DFT results

CrB in Cmcm, (010) surface, ending in Cr over B; DFT-r2SCAN; electron work function 4.34 eV [measured: CrB (Cmcm): work function 3 eV (thermionic emission)]